| Formula | Space group | Case | Method | Volume [Å³ per atom] |
|---|---|---|---|---|
| Ru₅W₃ | P6̄m2, #187 | - | PET-OMAD-S (machine-learned potential) | 14 |
| Ni₅Pt | P6̄m2, #187 | +1.5% biaxial strain in the (0001) plane | MS-B86bl | 12 |